* Hf2CSn MAX phase (P63/mmc), neutral Sn-on-Hf antisite, 32-atom cell: DFT-r2SCAN mean outward shift of the defect site's first shell of neighbours 0.077 Å, largest shift of a host atom 0.086 Å
* Tl2SiF6 (thallium hexafluorosilicate) (#225), neutral F vacancy (V_F), calculated in a cell of 36 atoms: DFT-PBEsol net spin moment of the cell 1 μB, largest spin moment on one atom 0.052 μB
* InGaN2(10-10) (#166), thickness t = 4.6 Å: DFT-r2SCAN work function 5.03 eV
* HfZrCN (R3m), neutral H interstitial, 28-atom cell: DFT-PBE density of states within about 0.4 eV of the Fermi level 0.230 states/eV per atom
* CuO (P42/mmc), (101) surface, 5.1 Å film: DFT-PBE work function 5.74 eV; vs experimental value: CuO (tenorite, C2/c): work function 5.3 eV
* Ba2MnO3(001) (#15), thickness t = 19.0 Å: DFT-PBE (remark: not the ground state) largest spin moment on one atom 3.680 μB
* rhombohedral chromium(III) selenide, neutral Se self-interstitial (Se_i), calculated in a cell of 30 atoms: DFT-PBE density of states within about 0.4 eV of the Fermi level 0.302 states/eV per atom, spin polarisation near the Fermi level 76.85 %, net spin moment of the cell 36 μB, largest spin moment on one atom 3.096 μB
* Cs2PtBr6, (110) film, about 8 Å thick (on the ordered crystal's own axes): HSE06@PBE calculated smallest direct gap 2.750 eV